Calculated properties

chalcopyrite CdSiAs2 by PBE → Voigt–Reuss–Hill shear modulus 30.97 GPa, VRH-averaged elastic modulus E 79.07 GPa, C11 91.76 GPa, C12 42.66 GPa, C13 46.14 GPa, C33 77.92 GPa
ZnFe2HfO6 (R3, rhombohedral), neutral vacant O site (site 2 of 2), periodic cell with 40 atoms by r2SCAN+rVV10 → net spin magnetisation per cell 0.002 μ_B, maximum local spin moment 3.784 μ_B
cubic Laves phase NbCr2, Ti dopant on a Nb site, 1/8 substitution by PBE → near-Fermi-level density of states (DOS, window half-width ≈ 0.4 eV) 0.958 states/eV per atom
GeBi3SbTe7 (P3m1, trigonal), neutral vacant Te site (site 3 of 7), periodic cell with 36 atoms by PBE0 → calculated largest gap near E_F 1.115 eV, calculated energy gap between occupied and unoccupied states 1.115 eV